Calculated properties

Task: estimate the r2SCAN+U and HSE06 result for Ti₂VO₄ (space group No. 43).
Answer: frequency of the strongest IR mode 528 cm⁻¹, band strength A of the most intense IR absorption 1148 km/mol, sum of infrared (IR) band intensities 6442 km/mol and highest infrared-active longitudinal optical mode frequency 727 cm⁻¹

Q: What does r2SCAN meta-GGA give for Ba₄InNbO₈ (space group No. 65)?
A: The frequency of the strongest IR mode is 333 cm⁻¹, the band strength A of the most intense IR absorption is 2943 km/mol, the sum of infrared (IR) band intensities is 13696 km/mol and the highest infrared-active longitudinal optical mode frequency is 667 cm⁻¹.

Q: What does r2SCAN meta-GGA give for Pr₃WO₆Cl₃ (space group No. 176)?
A: The frequency of the strongest IR mode is 335 cm⁻¹, the band strength A of the most intense IR absorption is 2535 km/mol, the sum of infrared (IR) band intensities is 9658 km/mol and the highest infrared-active longitudinal optical mode frequency is 667 cm⁻¹.

Q: What does r2SCAN meta-GGA give for MgCdS₂ (space group No. 115)?
A: The frequency of the strongest IR mode is 241 cm⁻¹, the band strength A of the most intense IR absorption is 367 km/mol, the sum of infrared (IR) band intensities is 1330 km/mol and the highest infrared-active longitudinal optical mode frequency is 404 cm⁻¹.

Task: estimate the r2SCAN+U and HSE06 result for Ba₂YFe₃O₈ (space group No. 123).
Answer: frequency of the strongest IR mode 294 cm⁻¹, band strength A of the most intense IR absorption 4455 km/mol, sum of infrared (IR) band intensities 12985 km/mol and highest infrared-active longitudinal optical mode frequency 690 cm⁻¹

Task: estimate the r2SCAN meta-GGA result for CdSiN2 (space group I-42d).
Answer: frequency of the strongest IR mode 683 cm⁻¹, band strength A of the most intense IR absorption 1373 km/mol, sum of infrared (IR) band intensities 4499 km/mol and highest infrared-active longitudinal optical mode frequency 1004 cm⁻¹

Q: What does r2SCAN meta-GGA give for Th(HSO₄)₂(SO₄) (space group No. 2)?
A: The frequency of the strongest IR mode is 2566 cm⁻¹, the band strength A of the most intense IR absorption is 3702 km/mol, the sum of infrared (IR) band intensities is 18948 km/mol and the highest infrared-active longitudinal optical mode frequency is 3561 cm⁻¹.

Task: estimate the r2SCAN+rVV10 and r2SCAN result for SiSe₂ (space group No. 122).
Answer: frequency of the strongest IR mode 391 cm⁻¹, band strength A of the most intense IR absorption 608 km/mol, sum of infrared (IR) band intensities 1075 km/mol and highest infrared-active longitudinal optical mode frequency 467 cm⁻¹

Task: estimate the r2SCAN+U and HSE06 result for Sr₂MnWO₆ (space group No. 14).
Answer: frequency of the strongest IR mode 577 cm⁻¹, band strength A of the most intense IR absorption 1301 km/mol, sum of infrared (IR) band intensities 10534 km/mol and highest infrared-active longitudinal optical mode frequency 741 cm⁻¹

Task: estimate the r2SCAN meta-GGA result for RuSi₂ (space group No. 64).
Answer: frequency of the strongest IR mode 283 cm⁻¹, band strength A of the most intense IR absorption 992 km/mol, sum of infrared (IR) band intensities 3786 km/mol and highest infrared-active longitudinal optical mode frequency 474 cm⁻¹

Task: estimate the r2SCAN+U and HSE06 result for YMnF7 (space group P21/c).
Answer: frequency of the strongest IR mode 608 cm⁻¹, band strength A of the most intense IR absorption 755 km/mol, sum of infrared (IR) band intensities 3684 km/mol and highest infrared-active longitudinal optical mode frequency 729 cm⁻¹

Q: What does r2SCAN meta-GGA give for SrZnO₂ (space group No. 62)?
A: The frequency of the strongest IR mode is 319 cm⁻¹, the band strength A of the most intense IR absorption is 504 km/mol, the sum of infrared (IR) band intensities is 2243 km/mol and the highest infrared-active longitudinal optical mode frequency is 654 cm⁻¹.

Q: What does r2SCAN+U and HSE06 give for 9R-BaMnO₃?
A: The frequency of the strongest IR mode is 345 cm⁻¹, the band strength A of the most intense IR absorption is 1160 km/mol, the sum of infrared (IR) band intensities is 5317 km/mol and the highest infrared-active longitudinal optical mode frequency is 730 cm⁻¹.

Task: estimate the r2SCAN+rVV10 and HSE06 result for C₈H₁₀Br₂MnN₄O₂ (space group No. 15).
Answer: frequency of the strongest IR mode 3640 cm⁻¹, band strength A of the most intense IR absorption 1543 km/mol, sum of infrared (IR) band intensities 6797 km/mol and highest infrared-active longitudinal optical mode frequency 3659 cm⁻¹

Task: estimate the r2SCAN and HSE06 result for CuCr4VSe8 (space group F-43m).
Answer: frequency of the strongest IR mode 251 cm⁻¹, band strength A of the most intense IR absorption 1636 km/mol, sum of infrared (IR) band intensities 3741 km/mol and highest infrared-active longitudinal optical mode frequency 301 cm⁻¹

Q: What does r2SCAN meta-GGA give for tetragonal Y₂Ge₂O₇?
A: The frequency of the strongest IR mode is 676 cm⁻¹, the band strength A of the most intense IR absorption is 1709 km/mol, the sum of infrared (IR) band intensities is 7984 km/mol and the highest infrared-active longitudinal optical mode frequency is 896 cm⁻¹.

Q: What does r2SCAN meta-GGA give for Cu₆TaNbS₈ (space group No. 115)?
A: The frequency of the strongest IR mode is 415 cm⁻¹, the band strength A of the most intense IR absorption is 346 km/mol, the sum of infrared (IR) band intensities is 955 km/mol and the highest infrared-active longitudinal optical mode frequency is 440 cm⁻¹.

Q: What does r2SCAN meta-GGA give for LaRhS₃ (space group No. 62)?
A: The frequency of the strongest IR mode is 279 cm⁻¹, the band strength A of the most intense IR absorption is 519 km/mol, the sum of infrared (IR) band intensities is 1683 km/mol and the highest infrared-active longitudinal optical mode frequency is 346 cm⁻¹.

Q: What does r2SCAN+rVV10 and r2SCAN give for CsAuO (space group No. 139)?
A: The frequency of the strongest IR mode is 535 cm⁻¹, the band strength A of the most intense IR absorption is 415 km/mol, the sum of infrared (IR) band intensities is 620 km/mol and the highest infrared-active longitudinal optical mode frequency is 568 cm⁻¹.

Q: What does r2SCAN and HSE06 give for Ba₂MnSe₂F₂ (space group No. 115)?
A: The frequency of the strongest IR mode is 205 cm⁻¹, the band strength A of the most intense IR absorption is 490 km/mol, the sum of infrared (IR) band intensities is 1778 km/mol and the highest infrared-active longitudinal optical mode frequency is 355 cm⁻¹.

Task: estimate the r2SCAN meta-GGA result for Cu₂SiSe₃ (space group No. 36).
Answer: frequency of the strongest IR mode 426 cm⁻¹, band strength A of the most intense IR absorption 359 km/mol, sum of infrared (IR) band intensities 1206 km/mol and highest infrared-active longitudinal optical mode frequency 444 cm⁻¹

Task: estimate the r2SCAN meta-GGA result for LaTa₃O₉ (space group No. 62).
Answer: frequency of the strongest IR mode 578 cm⁻¹, band strength A of the most intense IR absorption 3072 km/mol, sum of infrared (IR) band intensities 20231 km/mol and highest infrared-active longitudinal optical mode frequency 906 cm⁻¹

Task: estimate the r2SCAN+rVV10 and r2SCAN result for SnGe₃Se₄ (space group No. 6).
Answer: frequency of the strongest IR mode 144 cm⁻¹, band strength A of the most intense IR absorption 515 km/mol, sum of infrared (IR) band intensities 2523 km/mol and highest infrared-active longitudinal optical mode frequency 232 cm⁻¹

Q: What does r2SCAN+U and HSE06 give for Ba₃CaMo₂O₉ (space group No. 5)?
A: The frequency of the strongest IR mode is 567 cm⁻¹, the band strength A of the most intense IR absorption is 2108 km/mol, the sum of infrared (IR) band intensities is 17950 km/mol and the highest infrared-active longitudinal optical mode frequency is 809 cm⁻¹.